DFT results

tetragonal CNTi2W2 [I-4m2]; DFT (r2SCAN); V/N: 12.4 Å^3/atom